Simulation summary

Task: estimate the r²SCAN result for CsHB2P2O9 [P21/c].
Answer: VB1–VB2 splitting 0.00 eV

Q: What does r²SCAN give for calcium thiosilicate [Ama2]?
A: The VB1–VB2 splitting is 0.06 eV.